Calculated properties

Compound, Symmetry, System, Method, Remark, Electron affinity [eV]
ordered InP0.5Sb0.5, "I-42d, No. 122", "(110) surface, thickness t = 4.4 Å", DFT-PBEsol, -, 3.7
ordered AlP0.25As0.5Sb0.25, "I-42m, No. 121", "(100) surface, thickness t = 11.5 Å", DFT-HSE06, -, 4.5
ordered MgS0.5Te0.5, "I-42d, No. 122", "(110) surface, thickness t = 10.7 Å", DFT-r2SCAN, -, 2.9
LaScAgGa, "F-43m, No. 216", "(110) surface, thickness t = 5.1 Å", DFT-r2SCAN, -, 2.7
PbTe2, "Pa-3, No. 205", "(001) surface, thickness t = 11.4 Å", DFT (LDA), -, 4.1
RbAgHgSe2, C2/m, "(010) surface, 6.6 Å film", HSEsol, -, 3.0
SrHN, "Cmcm, No. 63", "(001) surface, thickness t = 10.8 Å", mBEEF, -, 1.4
WMo2S6, Cm, "sheet, 2 layers", mBEEF, doubtful, 4.7
Mg2GeSi2O8, "C2/m, No. 12", "(001) surface, thickness t = 15.2 Å", optB88-vdW, -, 4.3
TaIrO4, "C2/m, No. 12", "(100) surface, thickness t = 11.9 Å", DFT-r2SCAN, -, 5.4
SrBi2O6, "P-31m, No. 162", "(11-20) surface, thickness t = 11.2 Å", DFT-PBEsol, -, 6.2
In4Se3S, -, "neutral Se vacancy (site 3 of 6) in a sheet, 32-atom cell", r2SCAN+rVV10, doubtful, 4.9
SrSnTeO6, "P312, No. 149", "(11-20) surface, thickness t = 8.0 Å", DFT-PBEsol, -, 5.2
RaPo3, "P4/mbm, No. 127", "(100) surface, thickness t = 16.5 Å", BEEF-vdW, -, 4.2
AsP, -, 2D form, DFT (LDA), -, 4.3
NaSrBi, "P-62m, No. 189", "(10-10) surface, thickness t = 14.4 Å", PBEsol+D3(BJ), -, 2.7
CoPS, "Pmn21, No. 31", "(100) surface, thickness t = 13.4 Å", DFT-HSE06, -, 4.7
NaAg2Cl3, "I4/mmm, No. 139", "(001) surface, thickness t = 16.4 Å", DFT-HSE06, -, 3.7
ordered Cd0.4Zn0.6S0.4Se0.6, "Imm2, No. 44", "(100) surface, thickness t = 6.0 Å", DFT-PBEsol, -, 4.0
ordered PbS0.25Se0.25Te0.5, "Cm, No. 8", "(010) surface, thickness t = 4.4 Å", DFT-PBEsol, -, 3.5
Rb2NaRhCl6, P-3m1, "(10-10) surface, 12.0 Å film", MS2, -, 3.0
AlBN2, "Pc, No. 7", "(010) surface, thickness t = 16.9 Å", DFT-HSE06, -, 1.6
GaAlBAs3, "Cm, No. 8", "(010) surface, thickness t = 9.4 Å", DFT (LDA), -, 4.6
CsRb4F5, C2/m, "(010) surface, 8.0 Å film", DFT-r2SCAN, -, 0.4
PdSeS, P3m1, "sheet, 1 layer", DFT (LDA), doubtful, 4.5
RbKCaH4, "I4mm, No. 107", "(100) surface, thickness t = 11.0 Å", TPSS, -, 0.7
Na2TiO3, -, "(001) film, about 8 Å thick, with Ag for the outermost Na", DFT-PBEsol, -, 3.7
BaRuPtO6, "P312, No. 149", "(11-20) surface, thickness t = 5.3 Å", r2SCAN+rVV10, -, 5.5
CuGeAsS, "R3m, No. 160", "(11-20) surface, thickness t = 3.8 Å", DFT-PBEsol, -, 4.3
CaGeO3, "C2/c, No. 15", "(001) surface, thickness t = 10.7 Å", DFT-PBEsol, -, 3.0
Mn2Ag2AlS6, C2/m, "(010) surface, 10.1 Å film", DFT-HSE06, doubtful, 5.3
Ba2Zn2PAsO, Cm, "(010) surface, 6.1 Å film", DFT-HSE06, -, 2.6